Crystal & Space group & System & Functional & Remark & Result \\
\hline
rhombohedral NdAl3B4O12 & - & neutral Al vacancy (V_Al), 40-atom cell & GGA-PBEsol & - & net magnetic moment of the simulation cell (spin only) 3 μ_B; highest spin magnetic moment among all atomic sites 2.569 μ_B \\
Al$_8$C$_2$S$_7$O & No. 8 & - & HSE & doubtful: the cell and its end members may not have kept one structure & alloy formation enthalpy from the Cmc21 parent compounds Al$_4$CO$_4$ and Al$_4$CS$_4$ 79.81 meV per atom \\
C16 Al$_2$Cu & - & Mn on the Cu site, 6.25% Mn doping & GGA-PBEsol & - & N(E) within ~0.4 eV of E$_F$ 0.395 states/eV per atom; spin polarisation near the Fermi level -2.45 %; net magnetic moment of the simulation cell (spin only) 1.465 μ_B; highest spin magnetic moment among all atomic sites 1.301 μ_B \\
AgAlSnSe$_4$ & No. 74 & Br on the Se site (next to 1 Ag, 2 Al and 1 Sn), site fraction 1/16 & r²SCAN & - & a-axis length 7.736 Å; b-axis lattice constant 7.939 Å; c-axis lattice parameter 11.17 Å; average distance from the dopant site to its 4 nearest neighbors 2.889 Å; ΔV/V (per-atom volumes) 1.596 % \\
caesium calcium iodide & No. 63 & Se on the I site (5-fold site), site fraction 1/18 & GGA-PBEsol & - & net magnetic moment of the simulation cell (spin only) 1 μ_B; highest spin magnetic moment among all atomic sites 0.614 μ_B \\
W$_3$MoS$_3$Te$_5$ & No. 1 & Sb on the S site (site 3 of 3), site fraction 1/6 & rVV10 & - & theoretical HOMO-LUMO energy gap ΔE$_{HL}$ 0.000 eV \\
ilmenite-type calcium metastannate & - & Mo on the Sn site, site fraction 1/6 & r²SCAN+rVV10 & - & net magnetic moment of the simulation cell (spin only) 2 μ_B; highest spin magnetic moment among all atomic sites 1.244 μ_B \\
PdCuSn & No. 139 & (001) surface, 6.8 Å slab & r²SCAN & doubtful & N(E) within ~0.2 eV of E$_F$ 0.447 states/eV per atom \\